Computed values

r2SCAN+rVV10 run on α-cristobalite SiO2(101) with 4.9 Q³ silanols/nm², surface O atom (bonded to H and Si, and to Hf of the adsorbate; level with the adsorbate-free surface's top heavy atom) beside the adsorbed product of the step O-Hf(NEtMe)3* + O3 → O-Hf(NEtMe)2(NMeCHMe-OOOH)* (earlier: Hf(NEtMe)4 binds at O-H and loses NEtMe as HNEtMe), coverage 0.61 × 10¹⁴ cm⁻² (remark: the product may have lower forms) finished: length of the O–H bond = 0.97 Å, length of the O–Si bond = 1.65 Å, distance from surface O to the bonded Hf atom of the adsorbate = 2.49 Å
r2SCAN+rVV10 run on hydroxyl-covered (0001) face of alpha-Al2O3 bearing 15.3 bridged OH groups per square nanometre, surface O atom (bonded to H and 2 Al, and to Hf of the adsorbate; 0.1 Å above the adsorbate-free surface's top heavy atom) beside the adsorbed product of the step O-H* + O-HfCl3* → (O)2HfCl2* + HCl (earlier: HfCl4 binds at O-H and loses Cl as HCl), coverage 0.73 × 10¹⁴ cm⁻² (remark: the product may have lower forms) finished: length of the O–H bond = 0.97 Å, minimum O–Al bond length = 1.87 Å, d_max(O–Al) = 2.15 Å, distance from surface O to the bonded Hf atom of the adsorbate = 2.33 Å